Computed values

Within DFT (PBE), tetragonal Mn3Cu3ZnAl5 in P4mm, #99 is found to have a density of states within about 0.4 eV of the Fermi energy of 0.439 states/eV per atom, a spin polarization near the Fermi level of -18.40 % and a maximum spin magnetic moment on a single atom of 2.310 Bohr magnetons. monoclinic Ti2GeSi3 in P2/c, #13 (+2% biaxial strain in the (001) plane) was studied in DFT-LDA, where its density of states within about 0.4 eV of the Fermi energy equals 0.355 states/eV per atom.